Calculated properties

compound & system & theory & remark & per-cell infrared absorption intensity for light polarized normal to the surface [km/mol] \\
\hline
SiO$_{2}$(101) (α-cristobalite, 4.9 single silanols/nm²) & band of the torsion of OH bonded to Si (one mode per cell) at the reacting site after the step O-MoCl4* + SiH4 → O-MoHCl3* + SiH3Cl (earlier: MoCl5 binds at O-H and loses Cl as HCl), lateral cell size 1.6 nm² & r2SCAN+rVV10 & not checked against measurements; noisy force constants; the product may have lower forms & 1.7 \\